Crystal	System	Theory	Remark	Result
Si(100)-(2×1)-H phase with all dimers doubly occupied as H–Si–Si–H	band of the bend of SiH bonded to three Si (8 modes per cell) at the reacting site after the step Si-H* + MoCl5 → Si-MoCl4* + HCl, computational cell 1.2 nm² in area	DFT (PBEsol)	the product may have lower forms	intensity-weighted harmonic frequency ΣI_iω_i/ΣI_i 586 1/cm
β-silicon nitride	O_N-C_Si, charge -1, C1 symmetry, local vibrational mode: the highest of 2, mainly a stretch of N-C, in a phonon gap	r2SCAN meta-GGA	its lab check passed, but had no case like this	vibrational frequency in the harmonic approximation 821 1/cm; harmonic LVM frequency (defect carbon as ¹³C instead of ¹²C) 817 1/cm; harmonic LVM frequency for ¹⁵N instead of ¹⁴N at one nitrogen located 1.54 Å from the defect carbon 811 1/cm
α-cristobalite SiO2(101) surface with 4.9 NH2/nm²	band of the scissor of NH2 bonded to Si (7 modes per cell) at the reacting site before the step N-H* + HfCl4 → N-HfCl3* + HCl, computational cell 1.6 nm² in area	DFT (PBEsol)	such values missed their lab check in r2SCAN+rVV10; one of several forms of this termination	intensity-weighted harmonic frequency ΣI_iω_i/ΣI_i 1519 1/cm
HfO2(-111) (monoclinic, hydroxylated, terminal OH 2.3/nm², bridging OH 2.3/nm²)	band of the bend of OH bonded to two Hf and Mo (the higher in wavenumber of 2 such; one mode per cell) at the reacting site after the step Mo(CO)6 → Mo(CO)5* + CO, computational cell 1.3 nm² in area	rev-vdW-DF2	such values missed their lab check in r2SCAN+rVV10; the product may have lower forms	vibrational frequency in the harmonic approximation 1238 1/cm